Calculations on a nanosheet of GeSb2Se4 with DFT (PBE) yield a mean in-plane Young's modulus of the sheet of 77.09 N/m.
Calculations on a nanosheet of GaTe (gallium telluride) with DFT (PBE) yield a mean in-plane Young's modulus of the sheet of 52.83 N/m.
With DFT (PBEsol), we obtain for a sheet of MoS2 a mean in-plane Young's modulus of the sheet of 134.0 N/m.
Calculations on a nanosheet of CdO (cadmium oxide) with DFT (PBE) yield a mean in-plane Young's modulus of the sheet of 79.51 N/m.
With PET-MAD-S 1.6 (machine-learned potential), we obtain for a nanosheet of SnSe (tin selenide) (remark: doubtful: it relaxed to a cell whose proportions differ from the given one's by over 8%) a mean in-plane Young's modulus of the sheet of 19.13 N/m.
Calculations on a nanosheet of CdCl2 (cadmium chloride) with PET-OMAD-S (machine-learned potential) yield a mean in-plane Young's modulus of the sheet of 26.79 N/m.
With DFT (PBE), we obtain for a sheet of InI a mean in-plane Young's modulus of the sheet of 13.08 N/m.
Calculations on a nanosheet of GeSb2Te4 (GST124) with PET-MAD-S 1.6 (machine-learned potential) yield a mean in-plane Young's modulus of the sheet of 68.86 N/m.
With MACE-MPA-0 (machine-learned potential), we obtain for a nanosheet of SnO (tin monoxide) a mean in-plane Young's modulus of the sheet of 49.99 N/m.
With DFT (PBE), we obtain for a sheet of HfS2 a mean in-plane Young's modulus of the sheet of 78.31 N/m.
With PET-OMat-S (machine-learned potential), we obtain for a sheet of InBr a mean in-plane Young's modulus of the sheet of 13.13 N/m.
Calculations on a sheet of Sb2STe2 with DFT (PBE) yield a mean in-plane Young's modulus of the sheet of 45.91 N/m.
With DFT (PBE), we obtain for a nanosheet of Ge2SSe (remark: doubtful: it relaxed to a cell whose proportions differ from the given one's by over 8%) a mean in-plane Young's modulus of the sheet of 23.07 N/m.
Calculations on a sheet of Ga2Te3 with PET-MAD-S 1.6 (machine-learned potential) yield a mean in-plane Young's modulus of the sheet of 55.40 N/m.
Calculations on a nanosheet of BrCl3N4Ti4 with DFT (PBEsol) yield a mean in-plane Young's modulus of the sheet of 155.9 N/m.
Calculations on a nanosheet of GeS4Sb2 with rev-vdW-DF2 yield a mean in-plane Young's modulus of the sheet of 83.89 N/m.
With PET-OMat-S+D3(BJ) (machine-learned potential), we obtain for a sheet of Al2SeS a mean in-plane Young's modulus of the sheet of 74.47 N/m.
With CHGNet 0.3.0 (machine-learned potential), we obtain for a nanosheet of Mo2SSe3 a mean in-plane Young's modulus of the sheet of 84.34 N/m.
Calculations on a nanosheet of PtS2 (platinum disulfide) with PET-MAD-S 1.6 (machine-learned potential) yield a mean in-plane Young's modulus of the sheet of 72.03 N/m.
With DFT-LDA, we obtain for a nanosheet of MoSSe a mean in-plane Young's modulus of the sheet of 128.2 N/m.
Calculations on a sheet of SnSe2 with DFT (PBE) yield a mean in-plane Young's modulus of the sheet of 56.63 N/m.
Calculations on a sheet of CrOCl with r2SCAN meta-GGA yield a mean in-plane Young's modulus of the sheet of 144.7 N/m and a largest spin moment on one atom of 2.446 μB.
Calculations on a nanosheet of NbOSe with PET-OMat-S (machine-learned potential) yield a mean in-plane Young's modulus of the sheet of 91.68 N/m.
Calculations on a sheet of ZrS2 with SevenNet-l3i5 (machine-learned potential) yield a mean in-plane Young's modulus of the sheet of 61.70 N/m.
With r2SCAN meta-GGA, we obtain for a nanosheet of PPbTe3 a mean in-plane Young's modulus of the sheet of 14.60 N/m.
Calculations on a nanosheet of GaN (gallium nitride) with PET-OMAD-S (machine-learned potential) yield a mean in-plane Young's modulus of the sheet of 105.5 N/m.
Calculations on a nanosheet of GeS (germanium monosulfide) with PET-OMat-S (machine-learned potential) yield a mean in-plane Young's modulus of the sheet of 52.34 N/m.
Calculations on a nanosheet of BN (boron nitride) with PET-OMat-S+D3(BJ) (machine-learned potential) yield a mean in-plane Young's modulus of the sheet of 272.5 N/m.
Calculations on a nanosheet of PtSe2 (platinum diselenide) with DFT (PBE) yield a mean in-plane Young's modulus of the sheet of 66.76 N/m.
With DFT (PBE), we obtain for a nanosheet of MoTe4W a mean in-plane Young's modulus of the sheet of 81.28 N/m.
Calculations on a sheet of MgI2 with DFT-LDA yield a mean in-plane Young's modulus of the sheet of 29.51 N/m.
Calculations on a sheet of Zr2S3Se with DFT (PBEsol) yield a mean in-plane Young's modulus of the sheet of 72.20 N/m.